{"formula": "amorphous Hf0.58Zr0.42O2", "xc": "r²SCAN+rVV10", "remark": "a learned potential made the glass; this method failed its lab check; its conductivities tend to be low", "Allen-Feldman thermal conductivity (600 K) [W/(m K)]": 1.06}